First-principles data

Within PBEsol, Fe2Rh5Pt (space group I4/mmm) (+3% biaxial strain in the (001) plane, other dimensions held) is found to have a density of states within about 0.2 eV of the Fermi level of 1.008 states/eV per atom, a spin polarisation near the Fermi level of 18.77 %, a largest spin moment on one atom of 3.070 μB, an energy relative to the unstrained cell of 38.30 meV/atom and a mean in-plane stress, positive in tension of 14.22 GPa.
Within r2SCAN, W₄Ru₅Ag (space group C2/m) (on the lattice of Nb4Ru5Ag) is found to have a density of states within about 0.2 eV of the Fermi level of 0.741 states/eV per atom.
Y₃C₂ (space group R-3m) (at 5 GPa) was studied in SG4, where its density of states within about 0.2 eV of the Fermi level equals 0.445 states/eV per atom.
Within HSE06, Ba₂Zn₇Sn (space group P-4m2) is found to have a density of states within about 0.2 eV of the Fermi level of 0.504 states/eV per atom.